Simulation summary

1. hafnium germanate (Cmmm), neutral missing Hf atom, 24-atom host supercell, chemical potentials taken from the elemental phases: MACE-MPA-0+D3(BJ) (machine-learned potential) formation energy 15.60 eV
2. GST225 (Cm), neutral missing Ge atom (site 1 of 2), 36-atom host supercell, chemical potentials taken from the elemental phases: SevenNet-0 (machine-learned potential) formation energy 0.23 eV
3. NbRu2Ir (P4/mmm), neutral Ru-on-Ir antisite, 32-atom cell, from the pure elements: PET-OMAD-S (machine-learned potential) formation energy 0.80 eV
4. NbWS2Te2 (P-6m2), neutral missing Nb atom, 24-atom host supercell, chemical potentials taken from the elemental phases: optB88-vdW (remark: doubtful: it includes the strain energy of another functional's geometry) formation energy 1.33 eV
5. Pd5TlAs (P4/mmm), neutral Tl-on-Pd antisite (12-fold site), 28-atom cell, from the pure elements: DFT-PBE (remark: doubtful: it includes the strain energy of another functional's geometry) formation energy 1.93 eV
6. SnSi2Ge3 (P3m1), neutral missing Sn atom, 24-atom host supercell, chemical potentials taken from the elemental phases: DFT-PBE (remark: doubtful: it includes the strain energy of another functional's geometry) formation energy 0.98 eV
7. monoclinic HfO2 (P21/c), neutral O interstitial, 24-atom cell, Hf-rich: DFT-PBEsol formation energy 7.03 eV
8. GeSi2N4 (I-42d), neutral Si-on-Ge antisite defect, 28-atom host supercell, chemical potentials taken from the elemental phases: DFT (LDA) (remark: doubtful: it includes the strain energy of another functional's geometry) formation energy -1.99 eV
9. InGaN2 (R3m), neutral Ga interstitial, 28-atom host supercell, chemical potentials taken from the elemental phases: PBE+D4 (remark: doubtful: it includes the strain energy of another functional's geometry) formation energy 4.71 eV
10. ScZnSi (P-6m2), neutral H interstitial, 36-atom cell, from the pure elements: DFT-r2SCAN formation energy -0.09 eV
11. HfTa2C3 (Immm), neutral missing C atom (site 1 of 2), 30-atom host supercell, chemical potentials taken from the elemental phases: DFT-r2SCAN formation energy 1.16 eV
12. SnGe3Si8 (P1), neutral missing Si atom (site 5 of 8), 24-atom host supercell, chemical potentials taken from the elemental phases: DFT-PBE formation energy 1.72 eV
13. InAlN2 (Cm), neutral missing N atom (site 1 of 6), 36-atom host supercell, chemical potentials taken from the elemental phases: MACE-MPA-0 (machine-learned potential) formation energy 1.35 eV
14. Cu2InAlO4 (P-3m1), neutral In-on-Al antisite defect, 32-atom host supercell, chemical potentials taken from the elemental phases: DFT-PBE (remark: doubtful: it includes the strain energy of another functional's geometry) formation energy 3.97 eV
15. BaSrTiO4 (I4mm), neutral Ba-on-Sr antisite defect, 35-atom host supercell, chemical potentials taken from the elemental phases: MACE-MPA-0 (machine-learned potential) formation energy 0.29 eV
16. La2Au3Sb (Pmm2), neutral missing Sb atom, (001) biaxial strain ε = +1% (indexed on the ordered crystal's axes), 24 atoms per cell, elemental reference states: WC (remark: doubtful: it includes the strain energy of another functional's geometry) formation energy 2.25 eV
17. SiGe3N4O2 (P1), neutral O vacancy (next to 2 Ge), 30-atom cell, from the pure elements: DFT-PBEsol formation energy 3.17 eV
18. HfTi2N3 (I4/mmm), neutral missing N atom (next to 1 Hf and 5 Ti), 30-atom host supercell, chemical potentials taken from the elemental phases: PET-OMat-S (machine-learned potential) formation energy 3.09 eV
19. SnSi4C5 (P3m1), neutral Sn-on-C antisite defect (site 5 of 5), 30-atom host supercell, chemical potentials taken from the elemental phases: PW91 (remark: doubtful: it includes the strain energy of another functional's geometry) formation energy 6.58 eV
20. CdHgTe2 (P-4m2), neutral Hg interstitial, 32-atom host supercell, chemical potentials taken from the elemental phases: PET-OMAD-S (machine-learned potential) formation energy 1.20 eV
21. ThPt2Si2 (P4/nmm), neutral Si interstitial, 30-atom cell, from the pure elements: DFT-PBEsol formation energy 3.39 eV
22. HfPtS2Se2 (Pm), neutral missing S atom (next to 1 Hf and 2 Pt), 24-atom host supercell, chemical potentials taken from the elemental phases: rev-vdW-DF2 formation energy 1.83 eV
23. Ga2AsBi (R3m), neutral missing Ga atom (next to 1 As and 3 Bi), 28-atom host supercell, chemical potentials taken from the elemental phases: DFT (LDA) formation energy 0.59 eV
24. GeSi5N8 (I-4), neutral Ge-on-Si antisite defect (site 1 of 2), 56-atom host supercell, chemical potentials taken from the elemental phases: DFT-PBEsol formation energy 2.46 eV